Simulation summary

monoclinic Pb3SnS4(010) (P21/m), d_slab = 6.2 Å | r²SCAN+rVV10 | electron affinity χ 3.79 eV
tetragonal MgIn8(001) (I4/mmm), d_slab = 7.3 Å | r²SCAN+SOC | surface energy per unit area 0.32 J/m^2
orthorhombic Si3C2Ge(100) (Pmn21), d_slab = 4.7 Å | DFT (LDA) | workfunction 4.91 eV
monoclinic K2CdSnS4 (C2) | DFT-r2SCAN | hole effective mass (harmonic mean over directions) 0.981 m_0
tetragonal BaMgAu2Ga (I-4m2) | DFT-r2SCAN | unit-cell edge length a 4.457 Å | lattice constant c 12.09 Å | density ρ 8.647 g/cm^3 | ⟨dNN⟩ 2.857 Å | shortest interatomic distance d_min 2.699 Å
HMnCl3 (P-1) | SOGGA (remark: not the ground state) | magnetization M 1.00 μB/atom
Ru2IrCuAl2 (P4/mmm), (110) surface, 8.4 Å film | DFT-r2SCAN | ⟨dNN⟩ 2.519 Å | slab thickness between the outermost nuclei 6.594 Å | shortest interatomic distance d_min 2.462 Å
tetragonal La2ScGe2 (P4/mbm) | r²SCAN+SOC | average DOS within approximately ±0.4 eV of the Fermi level 0.747 states/eV per atom
hexagonal Ti4SiC2S(11-20) (P-6m2), d_slab = 7.7 Å | HSEsol | workfunction 3.45 eV
Cs2Y2S3Te (P3m1), neutral Cs interstitial, 32-atom cell, from the pure elements | vdW-DF2 (remark: doubtful: it includes the strain energy of another functional's geometry) | defect formation enthalpy ΔHf 3.75 eV
hexagonal Ta3TeI7 (P63mc), isolated sheet, number of layers: 1 | r²SCAN+D3(BJ)+SOC | energy of cleavage 0.30 J/m^2
hexagonal ScAgSn(11-20) (P-6m2), d_slab = 11.7 Å | DFT-r2SCAN | spectral absorptance of the suspended film at a wavelength of 589 nm 19.92 % | spectral absorptance of the suspended film at a wavelength of 193 nm 13.20 %
trigonal Ba3ScZr2O9 (P-3m1), K_Ba (site 2 of 2), 1 in every 6 substituted | TM (remark: doubtful: it includes the strain energy of another functional's geometry) | energy of substitution 4.57 eV
monoclinic Mg5NbO6 (C2/m) | SCAN (remark: doubtful: it includes the strain energy of another functional's geometry) | enthalpy of formation -2.58 eV per atom
metacinnabar (HgS), Ni_Hg, 1 in every 16 substituted | DFT-r2SCAN | largest local magnetic moment (spin contribution) 1.311 μ_B
monoclinic Co3Se4 (C2/m) | PET-OMat-S (machine-learned potential) | modulus of rigidity (Hill average) 46.78 GPa | Young's modulus E in the Hill approximation 119.7 GPa | Poisson's ratio νH in the Hill approximation 0.279 | longitudinal wave speed cL in a polycrystal 4.591 km/s | transverse elastic wave velocity in the polycrystal 2.542 km/s | θD from the mean sound velocity 333.6 K
Ti4Nb2Mo, (001) film, about 12 Å thick ({11-20} on the underlying hexagonal axes), with V for the outermost Nb | DFT-PBEsol | ⟨dNN⟩ 2.551 Å | geometric thickness (center to center of the outermost atoms) 10.29 Å | substituent–host NN distance in the slab 2.377 Å
rhombohedral Ir4Sb4Se3S (R3) | DFT-HSE06 | volume per atom 19.4 Å^3/atom
tetragonal AgCuIn2Se4 (I-42m), S_Se, 1 in every 16 substituted | SG4 (remark: doubtful: it includes the strain energy of another functional's geometry) | energy of substitution -0.08 eV
tetragonal Ta3B2 (P4/mbm), Au_Ta (12-fold site), 1 in every 18 substituted | AM05 (remark: doubtful: it includes the strain energy of another functional's geometry) | energy of substitution 1.60 eV
tetragonal WFeCo2 (P4/mmm), Au_Fe, 1 in every 8 substituted | DFT-r2SCAN | energy of substitution 1.11 eV
tetragonal SrZn11 (I41/amd), Au_Zn (site 1 of 3), 1 in every 22 substituted | N12 | average DOS within approximately ±0.4 eV of the Fermi level 0.214 states/eV per atom
monoclinic CaLaCuTe3(010) (P21/m), d_slab = 6.4 Å | DFT-HSE06 | theoretical VBM–CBM gap 1.09 eV
Au3Cu2Zn3 (P-62m), Ga substituting for Au, 1 in 9 | DFT-HSE06 | average DOS within approximately ±0.4 eV of the Fermi level 0.235 states/eV per atom